According to r2SCAN+rVV10, RbTlCu2Cl4 (space group I222) has an absolute value of the nuclear quadrupole coupling constant of chlorine of 18.7 MHz and a highest NQR transition frequency for Cl of 9.52 MHz.

According to r2SCAN, ScZr2Ni9 (space group P4/mmm) has an absorptive part of the interband relative permittivity at 3 eV of 26 and an absorptive part of the interband relative permittivity at 5 eV of 7.6.

At the r2SCAN level, Pb₄Sn₃WO₁₃ (space group R3m, rhombohedral) shows an effective mass of holes in the a–b plane of 1.9 m_0.

According to r2SCAN+rVV10, ZnInGaBr₄ (space group P2₁/m, monoclinic) has a n(Zn 3d) per atom summed over filled states of 10, a Zn 3d-band center vs. VBM (occupied states) of -6.34 eV, a n(In 5s) per atom summed over filled states of 2.0, an In 5s-band center vs. VBM (occupied states) of -2.20 eV, a n(In 5p) per atom summed over filled states of 0.8 and a n(Ga 4s) per atom summed over filled states of 2.0.